Simulation summary

Task: estimate the HSE result for SiC (I212121) (remark: doubtful: it includes the strain energy of another functional's geometry).
Answer: E_f 0.6 eV/atom
In the lab, SiC (cubic, beta, F-43m) shows a formation enthalpy of -65.3 kJ/mol (298.15 K).